InN3Sc2 (Immm), O replacing N (site 1 of 2), biaxial ε_∥ = +2.4% in (001) ({110} in cubic indices), 1/15 substitution
functional: PBEsol
substitutional energy: -2.3 eV

AlGa2InO6 (R3), Zn replacing Al, sublattice concentration 1/4
functional: PET-OMat-S (machine-learned potential)
substitutional energy: 4.7 eV